Simulation summary

crystal, case, theory, remark, result
bond cleavage in (CH3)3CNH2* yielding CH3C(CH2)(CH3)NH2* and H* on the (110) facet of Mo after preadsorption of 2.3 C5H4Et per nm², supercell area of 1.75 nm², harmonic transition-state theory on optB88-vdW//rev-vdW-DF2, "the same calculation in rev-vdW-DF2 missed its lab check on clean surfaces' barriers; may be too fast, as any rise to the separated fragments isn't counted", log10 of the forward rate constant in s⁻¹ (200 °C) 4.4; log10 of the forward rate constant in s⁻¹ (300 °C) 5.8; log10 of the forward rate constant in s⁻¹ (400 °C) 6.8
cyclo[CCHCHCHCHCH](ads) + O(ads) → cyclo[CCCHCHCHCH](ads) + OH(ads) on Ir(100), -, harmonic transition-state theory on rev-vdW-DF2, "this method missed its lab check on barriers; the barrier may be too low, as DFT didn't follow the whole path", "log10 of the forward rate constant in s⁻¹ (200 °C, per site at unit coverages) 5.7; log10 of the forward rate constant in s⁻¹ (300 °C, per site at unit coverages) 7.0; log10 of the forward rate constant in s⁻¹ (400 °C, per site at unit coverages) 7.9; log10 of the backward rate constant in s⁻¹ (300 °C, per site at unit coverages) 4.1"
surface reaction CH3N* → CH3* + N* on aluminum-terminated D023-ZrAl3(110), -, harmonic transition-state theory on rev-vdW-DF2, this method missed its lab check on barriers, "log10 of the forward rate constant in s⁻¹ (200 °C) -2.3; log10 of the forward rate constant in s⁻¹ (300 °C) 0.6; log10 of the forward rate constant in s⁻¹ (400 °C) 2.7; log10 of the backward rate constant in s⁻¹ (300 °C, per site at unit coverages) -3.1"
reaction chd* → cyclo[CH2CHCHCHCHCH]* + H* on Ru(0001) precovered with 1.3 dmbd per nm², "1.59 nm² cell, chd: 1,3-cyclohexadiene, dmbd: 2,3-dimethylbutadiene", harmonic transition-state theory on optB88-vdW//rev-vdW-DF2, "the same calculation in rev-vdW-DF2 missed its lab check on clean surfaces' barriers; may be too fast, as any rise to the separated fragments isn't counted", log10 of the forward rate constant in s⁻¹ (200 °C) 12.0; log10 of the forward rate constant in s⁻¹ (300 °C) 12.2; log10 of the forward rate constant in s⁻¹ (400 °C) 12.3
the reaction Ru(EtCp)* + H* → Ru* + EtCpH* on Al/Ru-terminated RuAl(110), EtCpH: 1-ethylcyclopentadiene, harmonic transition-state theory on RPBE//rev-vdW-DF2, DFT didn't follow the whole path, "log10 of the forward rate constant in s⁻¹ (200 °C, per site at unit coverages) -15.1; log10 of the forward rate constant in s⁻¹ (300 °C, per site at unit coverages) -10.4; log10 of the forward rate constant in s⁻¹ (400 °C, per site at unit coverages) -7.0; log10 of the backward rate constant in s⁻¹ (300 °C, per site at unit coverages) 6.2"
the reaction RhF4* → RhF3* + F* on Al/Rh-terminated RhAl(110) precovered with 7.9 C per nm², 1.01 nm² cell, harmonic transition-state theory on r2SCAN+rVV10//rev-vdW-DF2, the same calculation in rev-vdW-DF2 missed its lab check on clean surfaces' barriers; the surface itself rearranges; the layer rearranges into a lower form than its reference; the layer has a lower arrangement that the search missed; counts from the reactant's rearranged layer; may include a further rebuilding of the surface; the layer is metastable; no saddle was found on the path; further bonds break past the saddle, log10 of the forward rate constant in s⁻¹ (200 °C) 13.0; log10 of the forward rate constant in s⁻¹ (300 °C) 13.1; log10 of the forward rate constant in s⁻¹ (400 °C) 13.1
reaction Al(C2H5)2(dmap)* → Al(C2H5)(dmap)* + C2H5* on Al/Cu-terminated η2-CuAl(001) (axes b < c < a), dmap: 1-dimethylamino-2-propoxide, harmonic transition-state theory on rev-vdW-DF2, "this method missed its lab check on barriers; the barrier may be too low, as DFT didn't follow the whole path; the barrier may be far too high, as the path may not begin at the reactant's lowest pose", "log10 of the forward rate constant in s⁻¹ (200 °C) 7.9; log10 of the forward rate constant in s⁻¹ (300 °C) 8.9; log10 of the forward rate constant in s⁻¹ (400 °C) 9.5; log10 of the backward rate constant in s⁻¹ (300 °C, per site at unit coverages) 5.8; log10 of the reaction probability per collision from the gas (300 °C) 0.0"
reaction Hf(HN(CH3)2)(N(CH3)2)2CpN* → Hf(N(CH3)2)2CpN* + HN(CH3)2* on Hf/N-terminated HfN(100), -, harmonic transition-state theory on optB88-vdW//rev-vdW-DF2, "the same calculation in rev-vdW-DF2 missed its lab check on barriers; the barrier may be far too high, as the path may not begin at the reactant's lowest pose", "log10 of the forward rate constant in s⁻¹ (200 °C) 3.8; log10 of the forward rate constant in s⁻¹ (300 °C) 5.7; log10 of the forward rate constant in s⁻¹ (400 °C) 7.1; log10 of the backward rate constant in s⁻¹ (300 °C, per site at unit coverages) 2.6"
reaction SiH2I2* → SiH2I* + I* on Si-terminated tetragonal WSi2(112) precovered with 4.8 CH3 per nm², supercell area of 1.24 nm², harmonic transition-state theory on optB88-vdW//rev-vdW-DF2, "the same calculation in rev-vdW-DF2 missed its lab check on clean surfaces' barriers; the barrier may be too high, as the path starts above the reactants' lowest state; the surface itself rearranges; the layer rearranges into a higher form than its reference, and a lower one may exist", "log10 of the forward rate constant in s⁻¹ (200 °C) -0.6; log10 of the forward rate constant in s⁻¹ (300 °C) 1.6; log10 of the forward rate constant in s⁻¹ (400 °C) 3.2; log10 of the reaction probability per collision from the gas (300 °C, if the layer doesn't block it) -11.6"
reaction Ti(N(CH3)2)2Cl2* + SiCl3* → Ti(N(CH3)2)2Cl* + SiCl4* on Si/Ti-terminated C54-TiSi2(131) (axes a < b < c), -, harmonic transition-state theory on optB88-vdW//rev-vdW-DF2, "the same calculation in rev-vdW-DF2 missed its lab check on barriers; close to its periodic image, so may depend on the cell's size; only an estimate, as no saddle converged; further bonds break past the saddle", "log10 of the forward rate constant in s⁻¹ (200 °C, per site at unit coverages) -2.0; log10 of the forward rate constant in s⁻¹ (300 °C, per site at unit coverages) 0.9; log10 of the forward rate constant in s⁻¹ (400 °C, per site at unit coverages) 3.0; log10 of the backward rate constant in s⁻¹ (300 °C, per site at unit coverages) 13.1"
MoOI(a) → MoI(a) + O(a) on the Si-terminated (110) face of Mo5Si3, -, harmonic transition-state theory on optB88-vdW//rev-vdW-DF2, the same calculation in rev-vdW-DF2 missed its lab check on barriers, "log10 of the forward rate constant in s⁻¹ (200 °C) 7.4; log10 of the forward rate constant in s⁻¹ (300 °C) 8.3; log10 of the forward rate constant in s⁻¹ (400 °C) 9.0; log10 of the backward rate constant in s⁻¹ (300 °C, per site at unit coverages) 7.9"
the reaction TaNI3* + H* → TaNI2* + HI* on N-terminated ε-TaN(10-11), -, harmonic transition-state theory on rev-vdW-DF2, "this method missed its lab check on barriers; the barrier may be too low, as DFT didn't follow the whole path; the saddle is mainly another motion than the bond's breaking", "log10 of the forward rate constant in s⁻¹ (200 °C, per site at unit coverages) -14.8; log10 of the forward rate constant in s⁻¹ (300 °C, per site at unit coverages) -9.8; log10 of the forward rate constant in s⁻¹ (400 °C, per site at unit coverages) -6.2"